Simulation summary

With r²SCAN+rVV10, we obtain for Rb2CaThTe4 (space group #10) a calculated bandgap energy of 1.69 eV.

With HSE06, we obtain for Ti2N (space group #164) ([11-20], [1-100] shear strain component = +2.4%) (remark: without LO-TO splitting) a highest Γ-point phonon frequency of 607 cm^-1.

With PBEsol, we obtain for ZrRhPtIn (space group #119) a mean density of states in a window of roughly ±0.2 eV centred on EF of 0.413 states/eV per atom, an average vF of 2.309 10⁵ m/s, a G_Hill of 62.74 GPa, a VRH Young's modulus of 169.2 GPa, a second-order elastic constant C11 of 222.9 GPa and a second-order elastic constant C12 of 160.1 GPa.

Calculations on NbTi5C6 (space group #164) (+1.5% strain applied along the [0001] axis) with r²SCAN yield a cell parameter a of 3.074 Å, a c-axis length of 15.29 Å, a density of 5.364 g cm⁻³, a mean nearest-neighbour distance of 2.177 Å, a minimum first-shell coordination distance d_min of C of 2.166 Å and a d_max from C to its first coordination shell of 2.213 Å.